Calculated properties

Tl2PbGeS4 in P21/c, (30-2) surface, ending in TlPbGeS3 over TlS, from the bulk band edges
functional: HSE06 hybrid DFT
electron affinity: 3.31 eV

Mn(PO4)F in P-1, (10-1) surface, ending in O over PO, from the bulk band edges
functional: r²SCAN+U
electron affinity: 7.60 eV

(001) CaFe3O5 surface in Cmcm, top layer O, then Fe, from the bulk band edges
functional: HSE06 hybrid DFT
electron affinity: 3.70 eV

(01-120) HgIn4P4S surface in R3m, top layer In4P4S, then Hg, from the bulk band edges
functional: r²SCAN+rVV10
electron affinity: 4.84 eV

(010) AgCu2PS4 surface in Pmn21, top layer 2 S, then 2 Cu, from the bulk band edges
functional: HSE06 hybrid DFT
electron affinity: 3.47 eV

(2-1-112) SrMn(SeO4)2 surface in R-3, top layer 2 O (out of SrMn(SeO4)2), then SrMnSe2O6 (out of SrMn(SeO4)2) and SrMn(SeO4)2, from the bulk band edges
functional: r²SCAN+U
electron affinity: 4.26 eV

(001) LaYSe3 surface in Pnma, top layer Y, then Se, from the bulk band edges
functional: r²SCAN+rVV10
electron affinity: 3.97 eV

(20-1) Ge3As2P surface in C2/m, top layer P, then 2 As, from the bulk band edges
functional: r²SCAN+rVV10
electron affinity: 4.15 eV

K2(OH)Br in P21/m, (012) surface, ending in H (out of KHBr) over O, K, KBr (out of KHBr) and KHBr, from the bulk band edges
functional: HSE06 hybrid DFT
electron affinity: 0.89 eV

(001) Lu2WO6 surface in P2/c, top layer a half layer of Lu, then 2 O, from the bulk band edges
functional: r2SCAN meta-GGA
electron affinity: 2.94 eV

(010) SrAgVO4 surface in P21/m, top layer O, then SrAgVO2, from the bulk band edges
functional: r2SCAN meta-GGA
electron affinity: 3.61 eV

(010) Sr2Mn2O5 surface in Pbam, top layer a half layer of O, then O and Mn, from the bulk band edges
functional: r²SCAN+U
electron affinity: 3.72 eV

CdZn3Te4 in P-43m, (110) surface, ending in Te over 2 Zn, from the bulk band edges
functional: HSE06 hybrid DFT
electron affinity: 3.66 eV

(100) C7H9Cl4Hg2NO surface in P-1, top layer H, then Cl, O, H, Cl, C, H and HgC3H3, from the bulk band edges
functional: r²SCAN+rVV10
electron affinity: 4.22 eV

(010) orthorhombic inverse perovskite Sr3SiO surface, top layer a half layer of Sr, then SrSi, from the bulk band edges
functional: r²SCAN+rVV10
electron affinity: 1.84 eV

SrVF6 in P-1, (1-10) surface, ending in F over F and F, from the bulk band edges
functional: r²SCAN+U
electron affinity: 6.12 eV

marcasite-type NiSe2 in Pnnm, (110) surface, ending in Se over Se and 2 Ni, from the bulk band edges
functional: r2SCAN meta-GGA
electron affinity: 5.45 eV

(10-10) AgCuGa2O4 surface in P-6m2, top layer AgO2, then 2 Ga, from the bulk band edges
functional: r2SCAN meta-GGA
electron affinity: 4.37 eV

(10-2) BiScS3 surface in P21/m, top layer S, then ScS, from the bulk band edges
functional: HSE06 hybrid DFT
electron affinity: 3.96 eV

(010) BaLaCuO3 surface in Cmcm, top layer Ba, then CuO2, from the bulk band edges
functional: HSE06 hybrid DFT
electron affinity: -0.32 eV

LiH2PO3 in Pna21, (210) surface, ending in LiH3O2 over O, from the bulk band edges
functional: r2SCAN meta-GGA
electron affinity: 0.01 eV

(103) AgCuAl2Se4 surface in I-42m, top layer a half layer of Ag, then Se, from the bulk band edges
functional: HSE06 hybrid DFT
electron affinity: 3.94 eV

(111) BaCuTaS4 surface in P21/m, top layer CuS, then S and S, from the bulk band edges
functional: r²SCAN+rVV10
electron affinity: 3.96 eV

(001) ordered Sb2Se1.5S1.5 surface in P21/m, top layer Se, then Sb and Se, from the bulk band edges
functional: HSE06 hybrid DFT
electron affinity: 4.04 eV